Simulation summary

MN12-SX predicts that TaLaBa₂O₆ (#12) (biaxially strained by -3% in the (001) plane) has a calculated minimum vertical band gap of 5.343 eV.

r2SCAN meta-GGA predicts that WScO₄ (#65) (remark: without LO-TO splitting) has a highest phonon wavenumber at q = 0 (without LO–TO splitting) of 838 cm-1.

BEEF-vdW predicts that InY₂RbS₄ (#187) has a Debye temperature from elastic constants of 273.1 K.

GGA-PBEsol predicts that WGe₅C₆ (#21) (at 12 gigapascals) has an average DOS within approximately ±0.4 eV of the Fermi level of 0.325 states/eV per atom.

PBEsol0 gives FeLiF₆ (#148) (applied [0001]–[112̄0] shear of +1.8%) (remark: without LO-TO splitting) a highest phonon wavenumber at q = 0 (without LO–TO splitting) of 705 cm-1.

r2SCAN meta-GGA gives AgSn5 (Cmmm) a ΔEf of 0.24 eV/atom.

HISS predicts that Ag4BC (P4/mmm) (remark: without LO-TO splitting) has a highest phonon wavenumber at q = 0 (without LO–TO splitting) of 305 cm-1.

GGA-PBEsol gives HfMoN (P4/nmm) an elastic stiffness constant C33 of 503.5 GPa, an elastic stiffness constant C44 of 123.5 GPa, a Poisson's ratio (Hill) of 0.260, a longitudinal sound speed in the polycrystalline material of 6.234 km s⁻¹, a speed of sound (shear waves, polycrystal) of 3.551 km s⁻¹ and a Debye temperature from elastic constants of 500.9 K.

DD-RSH-CAM predicts that ZrIn₂F₆ (#164) has a calculated minimum vertical band gap of 5.696 eV.

PET-OMat-S (machine-learned potential) predicts that Ir₇Fe (#225) (remark: not the ground state) has a V/N of 14.2 A^3/atom.

GGA-PBEsol predicts that Be₈SeO₇ (#156) has a reciprocal of the direction-averaged inverse hole effective mass of 0.762 m₀, an arithmetic mean of the Voigt and Reuss shear moduli of 114.1 GPa, a VRH-averaged elastic modulus E of 282.4 GPa, a maximum zone-centre phonon frequency ω_max of the modelled cell of 902.0 cm-1, an enthalpy of mixing ΔH_mix from the P63mc end members BeO and BeSe of 235.0 meV per atom and a Poisson's ratio (Hill) of 0.237.

r2SCAN meta-GGA gives AgScBaSe₃ (#63) a length of lattice vector a of 4.170 Å, a lattice constant b of 14.08 Å, a c of 10.46 Å, a volumetric mass density of 5.700 g/cm3, a mean nearest-neighbour (NN) spacing of 2.728 Å and a Se–neighbour distance averaged over the 3 closest atoms of 2.715 Å.